First-principles data

r2SCAN meta-GGA gives a neutral vacant S site (VS) (6-fold site) in BaCdS$_2$ (No. 62) (32-atom cell) a calculated widest gap near the Fermi level of 1.619 eV and a calculated gap between filled and empty levels of 1.619 eV.

DFT (PBEsol) predicts that a two-dimensional crystal of NbSn$_2$S$_6$ (No. 148) (2 layers) (remark: doubtful: the cells may differ in a second way, such as a distortion that only some of them made, so their differences needn't come from the stated change) has a work function of 6.07 eV.

DFT (PBEsol) gives a neutral Ru antisite on the Co site (RuCo) in MnRuCoSn (No. 216) (32-atom cell, from the pure elements) a formation energy of -0.13 eV.

HSE06 hybrid DFT gives ordered InP$_{0.375}$As$_{0.625}$ (No. 160) a calculated widest gap near the Fermi level of 0.633 eV and a calculated gap between filled and empty levels of 0.633 eV.

BEEF-vdW predicts that HfZrCN (No. 156) (remark: doubtful: it includes the strain energy of another functional's geometry) has a formation energy of -1.21 eV per atom.

DFT-LDA predicts that a substitutional K impurity at the Hf site (KHf) (13-fold site) in Hf$_3$Te$_2$ (No. 139) (1 in 15) has a density of states within about 0.4 eV of the Fermi level of 0.556 states/eV per atom.

HSE06 hybrid DFT predicts that RbSbS$_2$(001) surface (No. 2) (11.5 Å film) has a calculated band gap of 2.67 eV.

OFR2 gives Sr$_2$PdO$_4$(010) surface (No. 55) (14.6 Å film) an electron affinity of 2.79 eV.

PBEsol+DMFT gives BaFeN$_3$ (No. 12) a largest lasting moment of a d shell in the paramagnet of 0.759 μB, a largest instantaneous moment of a d shell of 1.970 μB and a mass enhancement of the quasiparticles of 1.903.

DFT-LDA gives Ca$_2$LaCu (No. 99) (remark: doubtful: it includes the strain energy of another functional's geometry) a formation energy of 0.02 eV per atom.

r2SCAN meta-GGA gives a substitutional W impurity at the Li site (WLi) in LiNbO$_2$ (No. 194) (1 in 8) a net spin moment of the cell of 1 μB.

r2SCAN meta-GGA predicts that a neutral vacant Mo site (VMo) in a sheet of ordered W$_{0.5}$Mo$_{0.5}$S$_2$ (24-atom cell) has an electron affinity of 5.68 eV.